Simulation summary

Task: estimate the r2SCAN result for PuB2C (space group R-3m) (remark: the magnetic order is undecided).
Answer: total magnetic moment per atom 0.43 μ_B/atom

Task: estimate the HSEsol result for TiSn2O4 (space group P42/mbc).
Answer: total magnetic moment per atom 0.00 μ_B/atom

Task: estimate the r2SCAN result for NbSiSb (space group P4/nmm).
Answer: total magnetic moment per atom 0.00 μ_B/atom

Q: What does r2SCAN+D4 give for Si2Te (space group Cmcm)?
A: The total magnetic moment per atom is 0.00 μ_B/atom.

Task: estimate the r2SCAN result for Mg2GeO4 (space group P-3m1).
Answer: total magnetic moment per atom 0.00 μ_B/atom

Task: estimate the r2SCAN result for Ru2CrGe (space group Fm-3m).
Answer: total magnetic moment per atom 0.00 μ_B/atom

Q: What does r2SCAN give for CuIn3P2S2 (space group P-4m2)?
A: The total magnetic moment per atom is 0.00 μ_B/atom.

Q: What does LDA give for NdFeGe2 (space group P21/m) (remark: 4f moments left out)?
A: The total magnetic moment per atom is 0.00 μ_B/atom.

Task: estimate the r2SCAN+rVV10 result for Co3Cr4(PO4)6 (space group P-1).
Answer: total magnetic moment per atom 0.00 μ_B/atom

Q: What does r2SCAN give for BaMg2(PO4)2 (space group R-3)?
A: The total magnetic moment per atom is 0.00 μ_B/atom.

Task: estimate the r2SCAN result for Fe2Ni9Sb (space group P-3m1).
Answer: total magnetic moment per atom 0.97 μ_B/atom

Task: estimate the r2SCAN+U result for Ca2FeO4 (space group Cmce) (remark: the magnetic order is undecided).
Answer: total magnetic moment per atom 0.57 μ_B/atom